First-principles data

Task: estimate the CCSD(T)//ωB97X-D3(BJ) result for cleavage of the SnHI–H bond in gas-phase SnH2I (remark: not checked against measurements).
Answer: 0 K bond dissociation energy 1.59 eV

Q: What does CCSD(T)//ωB97X-D3(BJ) give for the gas-phase dissociation AlMe2(iBu) → AlMe2 + iBu (remark: not checked against measurements)?
A: The 0 K bond dissociation energy is 3.39 eV.

Task: estimate the PBE0-D3(BJ)//ωB97X-D3(BJ) result for the gas-phase dissociation i-C3F7I → CF3CFICF2 + F (parent molecule: heptafluoro-2-iodopropane) (remark: not checked against measurements).
Answer: 0 K bond dissociation energy 4.96 eV

Q: What does ωB97M-V//ωB97X-D3(BJ) give for the gas-phase dissociation CuCp(C2H4) → Cu(C2H4) + Cp (remark: not checked against measurements)?
A: The 0 K bond dissociation energy is 3.78 eV.

Q: What does CCSD(T)//ωB97X-D3(BJ) give for the gas-phase dissociation Co(CO)2(NO) → Co(CO)2 + NO (remark: not checked against measurements; some of this molecule's thresholds have a large triples correction)?
A: The 0 K bond dissociation energy is 1.75 eV.

Q: What does B2GP-PLYP-D3(BJ)//ωB97X-D3(BJ) give for the gas-phase dissociation ZnMe(OtBu) → Zn(OtBu) + CH3 (remark: not checked against measurements)?
A: The 0 K bond dissociation energy is 3.15 eV.

Task: estimate the CCSD(T)//ωB97X-D3(BJ) result for the gas-phase dissociation HNMe2 → NHMe + CH3 (parent molecule: dimethylamine) (remark: not checked against measurements).
Answer: 0 K bond dissociation energy 3.41 eV

Q: What does ωB97M-V//ωB97X-D3(BJ) give for the unimolecular gas-phase decomposition of NbF5(C2H4) to NbF5 + C2H4 (remark: not checked against measurements)?
A: The 0 K bond dissociation energy is 0.37 eV.